Computed values

## cubic diamond (C), F substitutional (F_C), charge 0, spin 3/2, about C3v symmetry, nucleus: C with 3 C at 1.47 to 1.48 Å, with the most spin, mean of 3 alike
r2SCAN on HSE06 geometries results
remark: a state with opposed spins is lower; not HSE06's ground state
atomic spin population (Voronoi partitioning): 0.706 electrons